[DD-PBE0 on r2SCAN+rVV10 geometries] vanadium- and nitrogen-doped TiO2 anatase (2 V in place of titanium and 2 N in place of oxygen in 8 formula units), most stable arrangement identified, P21 cell fully relaxed at 0 GPa (remark: not checked against measurements): calculated bandgap = 2.32 eV
[PBE0-D3(BJ)//ωB97X-D3(BJ)] gas-phase dissociative electron attachment e⁻ + Hf(NMe2)2(OEt) → Hf(NMe2)(OEt) + NMe2⁻ (remark: not checked against measurements): 0 K thermochemical threshold energy = 3.35 eV